r²SCAN predicts that monoclinic AlNbO4 (under uniaxial strain of +3% in the [010] direction, other dimensions fixed) has an energy relative to the unstrained cell of 10.90 meV/atom and a uniaxial stress, positive in tension of 9.546 GPa.

r²SCAN+D3(BJ) predicts that Li2LaAlO4 (I-42m) (+2.4% biaxial (110) strain at constant perpendicular cell length) has an energy relative to the unstrained cell of 10.34 meV/atom and a mean in-plane stress, positive in tension of 5.847 GPa.

DFT-LDA predicts that ordered Si0.5Ge0.5Cl2 (Pmn2_1) (+1% isotropic strain within the (100) plane) has an energy relative to the unstrained cell of 0.385 meV/atom and a mean in-plane stress, positive in tension of 0.251 GPa.

GGA-PBEsol predicts that MgCu2GeSe4 (I-42m) (-3% uniaxial strain along [001]) has an energy relative to the unstrained cell of 2.367 meV/atom and a uniaxial stress, positive in tension of -1.101 GPa.